Simulation summary

When Ga2In2STe3 (P3m1) is calculated with r²SCAN+D4, the electron effective mass is 0.13 electron masses.
When AlCsTe2 (C2/c) is calculated with DFT (PBEsol), the electron effective mass is 0.76 electron masses.
We ran GFN1-xTB (tight binding) on B3N2P (C222) and found that its electron effective mass is 0.58 electron masses.
When KTlI2 (R3m) is calculated with AM05, the electron effective mass is 0.37 electron masses.
We ran DFT (r2SCAN) on AsO3Y (R3m) and found that its electron effective mass is 0.89 electron masses.
When half-Heusler TaCoSn (F-43m) is calculated with TASK, the electron effective mass is 1.15 electron masses.
When InGaAlN3 (P3m1) is calculated with DFT (r2SCAN), the electron effective mass is 0.16 electron masses.
We ran EV93 on SrBiS2Cl (C2/m) and found that its electron effective mass is 0.47 electron masses.
We ran r²SCAN+D3(BJ) on AlBi3S6 (R3m) (remark: doubtful) and found that its electron effective mass is 0.34 electron masses.
When GaHfLiPd (F-43m) is calculated with TPSS, the electron effective mass is 1.03 electron masses.
When BaBr3Cs (R-3c) is calculated with DFT (r2SCAN), the electron effective mass is 0.42 electron masses.
We ran DFT (LDA) on BaO3Zn2 (Immm) and found that its electron effective mass is 0.32 electron masses.
When Al2Te6Zn3 (R3) is calculated with DFT (PBEsol), the electron effective mass is 0.18 electron masses.
We ran hybrid DFT (HSE06) on BrCl2Cs (R-3m) and found that its electron effective mass is 0.95 electron masses.
We ran DFT (r2SCAN) on AsIn3P2 (Imm2) and found that its electron effective mass is 0.05 electron masses.
We ran HSE06+D3(BJ) on Po3S4Se2 (P1) (remark: doubtful) and found that its electron effective mass is 0.43 electron masses.